Computed values

crystal, symmetry, system, theory, remark, result
CaMnSb2, #129, "(001) face, outermost layer 2 Sb, subsurface Ca and, on the other side, outermost layer Ca, subsurface Sb", r²SCAN+rVV10, -, mean surface excess energy per unit area 1.07 J m-2; mean direction-averaged surface stress (tensile positive) 0.9 N/m
ZnRhF5, #15, "Dy incorporated on the Zn sublattice (Dy_Zn), in the growth that favours it most", r²SCAN with HSE06 band edges, further charges may be stable, midgap formation energy 0.48 eV